GeBiSbSe4, two-dimensional (2D) nanosheet; rev-vdW-DF2 (remark: doubtful); EA: 5.1 eV